Calculated properties

Q: What does DFT (r2SCAN) give for D024 HfPd3 (P63/mmc, no. 194)?
A: The density of states within about 0.4 eV of the Fermi energy is 0.145 states/eV per atom.

Q: What does optB86b-vdW give for S7SeTaW3 (P3m1, no. 156)?
A: The density of states within about 0.4 eV of the Fermi energy is 0.177 states/eV per atom.

Task: estimate the DFT (PBE) result for Hf2ZrNbS8 (P-3m1).
Answer: density of states within about 0.4 eV of the Fermi energy 0.211 states/eV per atom

Q: What does DFT (LDA) give for Co4IrSi10 (C2/m, no. 12)?
A: The density of states within about 0.4 eV of the Fermi energy is 0.367 states/eV per atom.

Task: estimate the DFT (PBE) result for Li8O6W (R-3, no. 148) (remark: doubtful).
Answer: density of states within about 0.4 eV of the Fermi energy 0.456 states/eV per atom

Q: What does DFT (LDA) give for Ge3Ni4Si (P21/m, no. 11) ((010) biaxial strain, ε∥ = +1.6%, ε⊥ = 0)?
A: The density of states within about 0.4 eV of the Fermi energy is 0.301 states/eV per atom, the strain energy is 7.025 meV atom⁻¹ and the mean biaxial stress (tension positive) is 5.340 GPa.

Task: estimate the DFT (PBE) result for α-C2SiTi3 ((0001) in-plane biaxial strain of -3%).
Answer: density of states within about 0.4 eV of the Fermi energy 0.316 states/eV per atom, strain energy 28.83 meV atom⁻¹ and mean biaxial stress (tension positive) -13.17 GPa

Task: estimate the RPBE result for La5Sb3 (P63/mcm) (on the lattice of La5Pb3).
Answer: density of states within about 0.4 eV of the Fermi energy 1.164 states/eV per atom

Q: What does GFN1-xTB (tight binding) give for MoS3SeTi (P3m1, no. 156) ((0001) biaxial strain, ε∥ = +1.5%, ε⊥ = 0) (remark: doubtful: it relaxed to a cell whose proportions differ from the given one's by over 8%)?
A: The density of states within about 0.4 eV of the Fermi energy is 0.524 states/eV per atom, the strain energy is 4.316 meV atom⁻¹ and the mean biaxial stress (tension positive) is 2.443 GPa.

Task: estimate the DFT (PBEsol) result for SnSiGe2 (P31m) (+1.5% biaxial strain in the (0001) plane).
Answer: density of states within about 0.4 eV of the Fermi energy 0.102 states/eV per atom, strain energy 4.663 meV atom⁻¹ and mean biaxial stress (tension positive) 2.104 GPa

Q: What does DFT (LDA) give for K3NaCrCl6 (R-3m)?
A: The density of states within about 0.4 eV of the Fermi energy is 0.227 states/eV per atom, the spin polarization near the Fermi level is 100 % and the largest local magnetic moment (spin contribution) is 3.939 μB.

Q: What does DFT (LDA) give for Fe8Mo3Ti (P3m1, no. 156) (-0.5% strain applied along the [0001] axis)?
A: The density of states within about 0.4 eV of the Fermi energy is 1.373 states/eV per atom, the strain energy is 0.272 meV atom⁻¹ and the uniaxial tensile stress (negative in compression) is -1.926 GPa.

Q: What does DFT (PBE) give for FePd (R-3m) (no spin)?
A: The density of states within about 0.4 eV of the Fermi energy is 2.169 states/eV per atom and the energy relative to the ferromagnetically initialized state is 742.0 meV per Fe atom.

Task: estimate the DFT (PBEsol) result for Cr5Fe7Y (Imm2, no. 44) ((001) in-plane biaxial strain of -2%).
Answer: density of states within about 0.4 eV of the Fermi energy 1.210 states/eV per atom, spin polarization near the Fermi level -5.04 %, largest local magnetic moment (spin contribution) 1.478 μB, strain energy 12.41 meV atom⁻¹ and mean biaxial stress (tension positive) -8.481 GPa

Task: estimate the DFT (r2SCAN) result for Au2CuSn3 (P-3m1) (-2% uniaxial strain along [1-100]).
Answer: density of states within about 0.4 eV of the Fermi energy 0.323 states/eV per atom

Q: What does PBE+D3(BJ) give for Mo2S7SeTi2 (P3m1, no. 156)?
A: The density of states within about 0.4 eV of the Fermi energy is 0.263 states/eV per atom.

Task: estimate the DFT (PBE) result for HfSi8Ti2Zr (Cm, no. 8).
Answer: density of states within about 0.4 eV of the Fermi energy 0.281 states/eV per atom

Q: What does rVV10 give for CSiSnTa (P3m1, no. 156)?
A: The density of states within about 0.4 eV of the Fermi energy is 0.657 states/eV per atom.

Task: estimate the DFT (r2SCAN) result for HfMo2N3 (P-3m1, no. 164).
Answer: density of states within about 0.4 eV of the Fermi energy 0.342 states/eV per atom

Task: estimate the PBE+D3(BJ) result for Al4AsN3 (P3m1, no. 156) (keeping the Al4N3P lattice) (remark: doubtful: a control may not isolate what it is meant to, or may not be quite as described).
Answer: density of states within about 0.4 eV of the Fermi energy 0.157 states/eV per atom

Task: estimate the DFT (PBE) result for Ta5Cr3Al2C6 (P3m1) (+3% biaxial strain in the (0001) plane) (remark: doubtful).
Answer: density of states within about 0.4 eV of the Fermi energy 0.464 states/eV per atom, spin polarization near the Fermi level 31.60 %, largest local magnetic moment (spin contribution) 1.883 μB and strain energy 23.97 meV atom⁻¹

Task: estimate the DFT (PBEsol) result for HfNbO8Zr2 (Pmm2, no. 25) (ε = +1.6% along [001], all other strain components zero) (remark: doubtful).
Answer: density of states within about 0.4 eV of the Fermi energy 0.259 states/eV per atom

Task: estimate the DFT (PBE) result for Ni7PtSi8 (Cm, no. 8) (-3% strain applied along the [010] axis).
Answer: density of states within about 0.4 eV of the Fermi energy 0.312 states/eV per atom and uniaxial tensile stress (negative in compression) -1.859 GPa

Q: What does DFT (r2SCAN) give for Si3Sn3V10 (P-62m, no. 189) ((10-10) in-plane biaxial strain of -1.2%)?
A: The density of states within about 0.4 eV of the Fermi energy is 0.732 states/eV per atom, the strain energy is 3.885 meV atom⁻¹ and the mean biaxial stress (tension positive) is -3.436 GPa.

Task: estimate the DFT (PBEsol) result for Si5C7 (Cm) (-1% biaxial strain in the (010) plane).
Answer: density of states within about 0.4 eV of the Fermi energy 0.092 states/eV per atom, strain energy 2.895 meV atom⁻¹ and mean biaxial stress (tension positive) -4.623 GPa

Q: What does DFT (PBEsol) give for Fe6Co2PtNi3 (Pm) (+2.4% biaxial strain in the (001) plane)?
A: The density of states within about 0.4 eV of the Fermi energy is 0.967 states/eV per atom, the spin polarization near the Fermi level is -46.02 % and the largest local magnetic moment (spin contribution) is 2.739 μB.

Task: estimate the WC result for B5InP2Sb4 (P3m1, no. 156) (keeping the InB5As2Sb4 lattice).
Answer: density of states within about 0.4 eV of the Fermi energy 0.081 states/eV per atom

Task: estimate the LDA (VWN) result for AuBi3Cu2 (P-3m1, no. 164) (keeping the AuCu2Sn3 lattice).
Answer: density of states within about 0.4 eV of the Fermi energy 0.384 states/eV per atom

Q: What does DFT (LDA) give for Co2CrFe2Ni7 (P-4m2, no. 115)?
A: The density of states within about 0.4 eV of the Fermi energy is 1.160 states/eV per atom, the spin polarization near the Fermi level is -17.76 % and the largest local magnetic moment (spin contribution) is 2.757 μB.

Q: What does r2SCAN+rVV10 give for C3Ta2Zr (P21/m, no. 11)?
A: The density of states within about 0.4 eV of the Fermi energy is 0.273 states/eV per atom.

Task: estimate the DFT (r2SCAN) result for Nb2Si4C5 (R-3m).
Answer: density of states within about 0.4 eV of the Fermi energy 0.197 states/eV per atom

Task: estimate the SCAN result for AlMo4Se8 (F-43m, no. 216) (F-43m starting geometry) (remark: doubtful).
Answer: density of states within about 0.4 eV of the Fermi energy 0.355 states/eV per atom and spin polarization near the Fermi level -43.66 %